According to DFT-r2SCAN, an In atom (neighbours O at 2.07, 2.08 and 2.15 Å; nearest metal Ga at 2.93 Å; 1.99 Å from the defect) with the most spin in its sphere at an O vacancy with one H 2.5 Å away (charge 0; as H on metal; the missing O was bonded to 1 In, 1 Ga and 1 Zn; the metals nearest to the vacant site are In at 2.0 Å, Zn at 2.2 Å, In at 2.6 Å, Ga at 3.1 Å and Zn at 3.1 Å) in InGaZnO$_{4}$ in a low-density amorphous state at 5.24 g/cm³ (remark: a learned potential made the glass; this form is never the stable one in HSE06) has an integrated s spin density within the atom's PAW sphere of 0.133 electrons, a p-projected spin density integrated over the atomic PAW sphere of 0.121 electrons and a d component of the site-projected spin magnetisation (PAW sphere) of -0.002 electrons.